According to PW91, Ag₉InAuBi [P3m1] has a calculated band gap of 0.00 eV.